DFT results

crystal & space group & case & method & remark & result \\
\hline
β-Si$_3$N$_4$(0001) with surface densities of 6.0 nm⁻² for NH$_2$ and 6.0 nm⁻² for NH & - & band of the antisymmetric Mo-F stretch of F bonded to Mo (mixed with the wag of NH2 bonded to Si; motion of the slab's own bonds; 5 modes per cell) at the reacting site before the step N-MoF5* + N2H4 → N-MoF4(NHNH2)* + HF (earlier: MoF6 binds at N-H and loses F as HF; one surface proton had also moved), simulation cell of 1.5 nm² & rev-vdW-DF2 & - & average length of the bonds undergoing the stretching vibration 1.912 Å \\
rutile GeO2 & P42/mnm & Mn on Ge's site, in its lowest form at each charge & HSE06 & the supercell may bias an open shell's anisotropy; not checked against measurements & ε(0/-1) − E$_{VBM}$ at ΔV/V = -1.5% (hydrostatic) 2.643 eV; ε(0/-1) − E$_{VBM}$ at ΔV/V = +1.5% (hydrostatic) 2.359 eV; CTL (0/-1) referenced to the valence band edge, -2% in-plane biaxial strain on (001) 2.849 eV; CTL (0/-1) referenced to the valence band edge, +2% in-plane biaxial strain on (001) 2.194 eV; thermodynamic transition level ε(0/-1) relative to the valence band maximum, uniaxial stress along [100] giving -1% strain 2.549 eV; thermodynamic transition level ε(0/-1) relative to the valence band maximum, uniaxial stress along [100] giving +1% strain 2.459 eV \\
reaction LaH$_2$(OH)(g) + e⁻ → LaH(OH)⁺(g) + H(g) + 2e⁻ & - & - & r²SCAN-D4//ωB97X-D3(BJ) & not checked against measurements & thermodynamic threshold (T = 0 K) 8.04 eV \\
pristine Mo(110) & - & ordered monolayer of the sulfonic acid C12H26O3S (R-SO3H → RSO3* + ½ H2, R = dodecyl), packing density 3.58 molecules/nm², 1 per supercell & r²SCAN+rVV10 on rev-vdW-DF2 geometries & this kind of calculation missed its lab check; such changes were mostly too negative & work function change upon coating -2.84 eV \\
B1 magnesium monoxide & - & oxygen vacancy defect adjacent to an oxygen vacancy defect (v$_{\mathrm{O}}$–v$_{\mathrm{O}}$), charge +1, spin 1/2, about D2h symmetry, nucleus: Mg with 4 O at 2.05 to 2.11 Å, 3.03 Å from the atom with the most spin, mean of 2 alike & r²SCAN on HSE06 geometries & - & e²qQ/h for ²⁵Mg 4.51 MHz; site spin magnetisation (Voronoi-cell integration) 0.039 electrons \\
rock-salt ZnO doped with 16.7 at.% Cd (cation basis) & - & cell and ions relaxed to zero stress, single Zn$_{40}$Cd$_8$O$_{48}$ SQS cell & PBEsol & the same calculation in r2SCAN+rVV10 missed its lab check & energy relative to the wurtzite-type (B4) structure 202.0 meV per formula unit \\
elemental ruthenium (Ru) & P6$_3$/mmc & Ni substituting for Ru at the unstable stacking fault for 1/3[1$\bar{1}$00] slip on (0001) & r2SCAN & not checked against measurements; the reference site may not be converged & E$_{seg}$ at the site nearest the fault plane, negative for binding -0.351 eV; Δγ per 1% of sites (dilute random solution estimate) -16.6 mJ/m² \\
ruthenium monoaluminide (RuAl) & Pm$\bar{3}$m & ruthenium interstitial (Ru$_{\mathrm{i}}$) & PBEsol + dilute-defect thermodynamics & not checked against measurements; a host atom left its site as it relaxed; may not be converged with the cell's size & effective defect formation energy in the stoichiometric compound at low temperature 5.77 eV \\
amorphous Si$_{40}$O$_{40}$N$_{18}$C$_{10}$H$_{14}$ cell representing SiOCN with 11 at.% H & - & reaction Si-N + NH3 → Si-NH2 + H-N of one molecule with one Si-N bond, for cleavage of one typical 1.77 Å bond between the Si under attack (bound to 1 O, 2 N, 1 C) and the departing N (bound to 3 Si, at 107° and 122° to that bond) & r²SCAN+rVV10 & the glass is a bond-switching model; leaves out any barrier to the bond's final parting & zero-point energy (ZPE) contribution to the transition state energy, referenced to the isolated molecule and the empty glass 0.03 eV \\
F-transfer step from adsorbed SiH$_3$F to the Ir(111) surface, SiH$_3$F* → SiH$_3$* + F* & - & - & harmonic transition-state theory on rev-vdW-DF2 & this method missed its lab check on barriers; it probably has a faster way to split; only an estimate, as no saddle converged; a reactant or product has no intact minimum & lg(k$_{rev}$/s⁻¹) at 300 °C, site-normalised, unit coverages 13.1 \\
alpha-quartz silicon(IV) oxide & - & boron at the silicon position adjacent to a copper interstitial defect (B$_{\mathrm{Si}}$–Cu$_{\mathrm{i}}$), charge -1, spin 1/2, about C2 symmetry, nucleus: O with 2 Si at 1.59 to 1.65 Å, 3.57 Å from the atom with the most spin, mean of 2 alike & PBEsol on HSE06 geometries & this charge is never the stable one & isotropic ¹⁷O hyperfine constant A$_{iso}$ -11.1 MHz; ¹⁷O axial hyperfine parameter b with A∥ = a + 2b -1.67 MHz; ¹⁷O quadrupole coupling constant -5.21 MHz; site spin magnetisation (Voronoi-cell integration) 0.012 electrons \\
the aqueous cleavage of the Si-P bond of SiH2(OH)-PH2 (a cluster model of phosphorus-doped silicon) by OH⁻ & - & 3 further explicit waters, etchant at 1 mol/L, associative path & DLPNO-CCSD(T)/CBS//B3LYP-D4 plus ωB97M-V/SMD solvation & this method missed its lab check & free energy of the product complex with respect to the isolated reactants at 25 °C -77.3 kJ mol⁻¹ \\
pristine (100) surface of TiN & - & tetrakis(dimethylamido)hafnium adsorbed on a full inhibitor layer of acetic acid (bound by AcOH → C2H3O2* + ½ H2; 5.6 per nm²), less one molecule per cell,, supercell area of 1.78 nm² & transition-state theory on optB88-vdW//r²SCAN+rVV10 & not checked against measurements; its electronic state is in doubt; with estimated vibrations & k$_B$ T² d ln k$_{des}$/dT for molecular desorption at 250 °C 1.29 eV; log10 k$_{des}$ (k$_{des}$ in s⁻¹) for desorption of the intact molecule at 150 °C 3.7; log10 k$_{des}$ (k$_{des}$ in s⁻¹) for desorption of the intact molecule at 250 °C 6.6; log10 k$_{des}$ (k$_{des}$ in s⁻¹) for desorption of the intact molecule at 350 °C 8.6 \\
La+Mo co-substituted ZrO$_2$ with the tetragonal P42/nmc structure (cation-site fractions: 6.25% La, 3.12% Mo) & - & cell and ions relaxed to zero stress, single Zr$_{29}$La$_2$MoO$_{64}$ SQS cell & r2SCAN & not checked against measurements & ε$_∞$ (mean) 5.09 \\
Sn at the Σ5 (310)[001] symmetric tilt grain boundary in fcc Rh & - & one solute atom per 0.91 nm² & r2SCAN & only its sign was checked against measurements & Rice-Wang strengthening energy per solute atom (positive = strengthening, negative = embrittling), solute left at its as-cleaved site -0.88 eV; change in work of separation per unit area (solute left in its as-cleaved position) -0.15 J/m2 \\
wurtzite ZnO & P63mc & Sb on Zn's site, charge +3 & r2SCAN & - & O Bader charge (mean of 3 atoms, 1.9 Å from defect centre) -1.25 e; O Bader charge (one atom, 2.0 Å from the defect center) -1.25 e; O Bader charge (one atom, 2.1 Å from the defect center) -1.28 e; Zn Bader charge (mean of 3 atoms, 3.1 Å from defect centre) 1.28 e; Zn Bader charge (mean of 6 atoms, 3.4 Å from defect centre) 1.28 e; Zn Bader charge (one atom, 3.5 Å from the defect center) 1.29 e \\
Si(001)-(2×1) with no spectator adsorbates around the reaction site & - & reaction BH2* → BH* + H* (decomposition of an adsorbed fragment; the group's H moves to a surface Si atom that is three or more bonds from its site, and its B atom bonds to a surface Si atom that is two bonds from its site) at the two atoms of one dimer (Si-BH2 and Si-H), surface supercell of 2.36 nm² & HSE06-D3(BJ)//r²SCAN+rVV10 & not checked against measurements; a bare dimer is flat rather than buckled in some state; the surface rearranged as it relaxed & reaction energy -0.44 eV; reaction energy to the product at the most stable site found -0.69 eV \\
AlCp adsorbed on Al-terminated Al3Ta(110) & - & - & r²SCAN+rVV10//rev-vdW-DF2 & the same calculation in rev-vdW-DF2 missed its lab check on binding energies & G$_{ads}$ (harmonic), 10 Pa, 200 °C -0.43 eV; G$_{ads}$ (harmonic), 10 Pa, 300 °C -0.18 eV; G$_{ads}$ (harmonic), 10 Pa, 400 °C 0.06 eV \\
hafnium(IV) oxide (HfO$_2$) & Pca2$_1$ & oxygen vacancy defect (v$_{\mathrm{O}}$), charge -1, spin 1/2, on the O site with 4 Hf at a mean 2.18 Å, about C1 symmetry, nucleus: Hf with 6 O at 2.04 to 2.23 Å, 3.38 Å from the atom with the most spin & DD-PBE0 on HSE06 geometries & the electron may be partly the host's own & site spin magnetisation (Voronoi-cell integration) 0.124 electrons \\
amorphous indium gallium zinc oxide with an atomic ratio of In:Ga:Zn = 3:2:1 & - & O atom (bonded to 3 In and 1 Ga; 3.59 Å from the defect) at interstitial H (charge -1; as a hydroxyl; nearest metals Ga at 2.4 Å, Zn at 2.6 Å, In at 2.7 Å, Ga at 2.8 Å and In at 2.9 Å) & HSE06 on r²SCAN geometries & such values missed their lab check; a learned potential made the glass; it may ionize in a larger cell; metals trap two of the electrons, and in HSE06 such forms are almost never as stable as charge +1 & oxygen-17 quadrupolar coupling C_Q -2.37 MHz \\
H⁺ release from aqueous [Ni(H$_2$PO$_4$)(H$_2$O)$_5$]⁺ to form dissolved [Ni(HPO$_4$)(H$_2$O)$_5$] & - & ligand, in any protonation state: phosphate & ωB97M-V/SMD//B3LYP-D4 with 12 explicit outer waters & this method missed its lab check; the method's mean absolute error on like measurements is 1.6 log units & pK_a at 25 °C 3.1; standard Gibbs free energy of reaction at 25 °C 17.7 kJ mol⁻¹ \\
bare W(110) & - & reaction MoF6 → MoF5* + F* at a full inhibitor layer of pyridine (bound by pyridine → C5H4N* + ½ H2; 4.7 per nm²), 1.48 nm² cell, gas at 10 Pa & transition-state theory on optB88-vdW//r²SCAN+rVV10 & not checked against measurements; each molecule is taken to wait as the bound ion; from a constrained structure, not a true saddle; other bonds change too; the adsorbed precursor is ionized, so this holds only at about one per cell; the inhibitors move aside, over an unknown barrier; the top may be a constrained point on the way into the layer; with estimated vibrations & k$_B$ T² d ln k/dT for the reaction from the adsorbed state at 400 °C 1.52 eV; lg(k/s⁻¹) for the reaction starting from the adsorbed state, 400 °C 0.8; log10 of the forward turnover frequency in s⁻¹ at 400 °C, neglecting the reverse reaction 0.8 \\
removal of one hydrogen atom from an isolated RhH(PF$_3$)$_2$ molecule to leave Rh(PF$_3$)$_2$ & - & - & ωB97M-V//ωB97X-D3(BJ) & not checked against measurements & dissociation energy at 0 K 2.79 eV \\
an O vacancy with added F near the interface of Al2O3 on Si(001) & - & 0.2 Å into the amorphous Al2O3 from interface 1, the upper (001) face of Si against Al2O3 & r2SCAN & one site in one model; not checked against measurements & passivation energy relative to F$_2$ molecules (negative if exothermic) with the Fermi level at Si midgap -3.59 eV; reaction energy for passivation by HF with release of 1/2 H$_2$ (E$_F$ at Si mid-gap, negative = exothermic) -0.77 eV \\